First-principles data

According to ωB97X-D3(BJ), the transition state of the gas-phase protolysis Pt(MeCp)(CH3)3 + N2H4 → Pt(NH2NH)(CH3)3 + MeCpH (singlet path; MeCpH: 1-methylcyclopentadiene) has a magnitude of ν_imag of 326 cm⁻¹, a C–N bond length (additional bond between the reactants) of 4.17 angstrom, a MBO of the extra C–N bond between the two reactants of 0.14 and a sum of Hirshfeld charges on the atoms of the first reactant of 0.16 e.
According to ωB97X-D3(BJ), the transition state of the gas-phase abstraction Co(tmeda)Cl2 + H → Co(CH3N(CH2)CH2CH2N(CH3)CH3)Cl2 + H2 (triplet path; tmeda: tetramethylethylenediamine) (remark: spin-contaminated) has a magnitude of ν_imag of 1595 cm⁻¹, a Co–H bond length (additional bond between the reactants) of 1.54 angstrom, a MBO of the extra Co–H bond between the two reactants of 0.52, a sum of Hirshfeld charges on the atoms of the first reactant of -0.03 e and a fragment spin population of reactant 1 of 2.11.
At the ωB97X-D3(BJ) level, the transition state of the gas-phase ligand metathesis of GeCl4 with Zn(C2H5)2 yielding GeCl3CH2CH3 and Zn(C2H5)Cl (reaction path with spin multiplicity 1) shows a magnitude of ν_imag of 157 cm⁻¹, a Cl–Zn bond length (additional bond between the reactants) of 2.72 angstrom, a MBO of the extra Cl–Zn bond between the two reactants of 0.20 and a sum of Hirshfeld charges on the atoms of the first reactant of -0.07 e.
At the ωB97X-D3(BJ) level, the transition state of the gas-phase reaction CoCp2 + Si(OH)(NH2)3 → Co(OSi(NH2)3)Cp + CpH (doublet path; second reactant: a molecular model of a silanol on nitride; surface modeled: silicon nitride) (remark: another of the model's groups binds in the highest saddle, which may lie too low) shows a magnitude of ν_imag of 1219 cm⁻¹, a sum of Hirshfeld charges on the atoms of the first reactant of 0.09 e and a fragment spin population of reactant 1 of 0.98.
According to ωB97X-V, the transition state of the gas-phase ligand exchange MoI4 + Si2H6 → MoHI3 + SiH3SiH2I (triplet path) has a magnitude of ν_imag of 188 cm⁻¹, a Mo–Si bond length (additional bond between the reactants) of 2.63 angstrom, a MBO of the extra Mo–Si bond between the two reactants of 0.48, a Mo–H bond length (additional bond between the reactants) of 2.02 angstrom, a MBO of the extra Mo–H bond between the two reactants of 0.24 and a sum of Hirshfeld charges on the atoms of the first reactant of -0.13 e.
At the ωB97X-D3(BJ) level, the transition state of the gas-phase reaction Si(CH3)3(N(CH3)2) + SiH3OH → Si(CH3)3(OSiH3) + HN(CH3)2 (singlet path; second reactant: a molecular model of a lone silanol, in its smallest model; surface modeled: silica) shows a magnitude of ν_imag of 152 cm⁻¹ and a sum of Hirshfeld charges on the atoms of the first reactant of 0.35 e.
At the ωB97X-D3(BJ) level, the transition state of the gas-phase reaction Si(CH3)3(NHSi(CH3)3) + C6H5OH → Si(CH3)3(OC6H5) + Si(CH3)3(NH2) (singlet path; second reactant: a molecular model of a phenolic hydroxyl; surface modeled: an oxidised carbon mask, or a resist) shows a magnitude of ν_imag of 126 cm⁻¹ and a sum of Hirshfeld charges on the atoms of the first reactant of 0.32 e.
According to ωB97X-D3(BJ), the transition state of the gas-phase reaction Ru(chd)(CO)2 + Si(OH)3(Si(OH)3) → Ru(Si(OH)3)2(chd)(CO)2 (singlet path; second reactant: a molecular model of an oxygen vacancy, which is an Si-Si bond; surface modeled: silica; chd: 1,3-cyclohexadiene) has a magnitude of ν_imag of 72 cm⁻¹ and a sum of Hirshfeld charges on the atoms of the first reactant of 0.03 e.